Within G0W0@ωB97X-D3(BJ)//ωB97X-D3(BJ), gaseous GaCl2(NEt2) (name: dichloro(diethylamido)gallium) (remark: not checked against measurements) is found to have a binding energy of occupied level 20, counted from the highest, with levels of like energy grouped of 24.6 eV, a binding energy of occupied level 21, counted from the highest, with levels of like energy grouped of 25.0 eV, a binding energy of occupied level 22, counted from the highest, with levels of like energy grouped of 26.9 eV, a binding energy of occupied level 23, counted from the highest, with levels of like energy grouped of 27.2 eV, a binding energy of occupied level 24, counted from the highest, with levels of like energy grouped of 27.3 eV and a binding energy of occupied level 25, counted from the highest, with levels of like energy grouped of 28.2 eV.